Simulation summary

[r2SCAN+rVV10 with HSE06 band edges] BAs(110) [F-43m]/Sc2O3(110) [Ia-3]: valence band offset Ev(film) − Ev(substrate) = 4.29 eV, conduction band offset Ec(film) − Ec(substrate) = 0.359 eV
[r2SCAN+rVV10 with HSE06 band edges] BeSe(110) [F-43m]/Gd2O3(110) [Ia-3], lattice match 2 (remark: 4f levels left out): valence band offset Ev(film) − Ev(substrate) = 1.34 eV, conduction band offset Ec(film) − Ec(substrate) = -0.714 eV
[r2SCAN+rVV10 with HSE06 band edges] AgGaS2(110) [I-42d]/ZnF2(110) [P4_2/mnm]: valence band offset Ev(film) − Ev(substrate) = 3.82 eV, conduction band offset Ec(film) − Ec(substrate) = -0.0661 eV
[r2SCAN+rVV10 with HSE06 band edges] CdZnTe2(112) [P-4m2] [zincblende (110)]/PtS2(0001) [P-3m1]: valence band offset Ev(film) − Ev(substrate) = 0.396 eV, conduction band offset Ec(film) − Ec(substrate) = 0.725 eV